crystal & space group & theory & remark & formation energy [eV/atom] \\
\hline
InGa$_{2}$Al$_{4}$N$_{7}$ & R3m, rhombohedral & PBEsol & - & -0.98 \\
TaCo$_{3}$ & Pmmn, orthorhombic & r²SCAN+rVV10 & - & -0.08 \\
ZrPd$_{2}$O$_{6}$ & P$\bar{3}$1m, trigonal & MACE-MPA-0+D3(BJ) (machine-learned potential) & - & -1.43 \\
Sc3Zn4 & I4/mmm & PBEsol & - & -0.22 \\
CaGa$_{2}$SSe$_{3}$ & P1, triclinic & PBEsol & - & -0.98 \\
CoPdCu$_{4}$Zn$_{6}$ & I4/mmm, tetragonal & r²SCAN+rVV10 & - & -0.13 \\
C$_{48}$H$_{20}$Cl$_{4}$ & P$\bar{1}$, triclinic & rVV10 & - & -0.09 \\
Al$_{2}$SnS & I$\bar{4}$2d, tetragonal & WC & - & -0.31 \\
Pd$_{2}$PtCd$_{2}$O$_{8}$ & C2/m, monoclinic & r2SCAN & - & -0.83 \\
Ba$_{2}$Pd$_{2}$SeS$_{3}$ & Ima2, orthorhombic & r2SCAN & - & -1.43 \\
Zr$_{6}$FeZn$_{5}$ & Immm, orthorhombic & HSE06 & doubtful: it includes the strain energy of another functional's geometry & -0.20 \\
Al$_{3}$B$_{4}$P$_{5}$As$_{2}$ & Imm2, orthorhombic & PBEsol & - & -0.21 \\
Y$_{4}$PSe$_{2}$S & P2/m, monoclinic & MACE-MPA-0 (machine-learned potential) & - & -1.87 \\
PbRhF$_{6}$ & R$\bar{3}$, rhombohedral & PBEsol & - & -1.86 \\
SrCaS$_{4}$ & C2/m, monoclinic & PBEsol & - & -1.35 \\
Y$_{2}$Pt$_{4}$InGa & P$\bar{3}$m1, trigonal & HSE06 & doubtful: it includes the strain energy of another functional's geometry & -1.17 \\